Compound  Space group  Theory  Cell volume per atom [Å3/atom]
TmAgMo₂O₈  P2/c, no. 13  r2SCAN meta-GGA  12
P₄O₃S₆  P2₁/m, no. 11  r2SCAN+rVV10  21
Na3AgSn2O6  C2/m  HSE06 hybrid DFT  12
La2Pd4GaGe3  P4mm  r2SCAN meta-GGA  20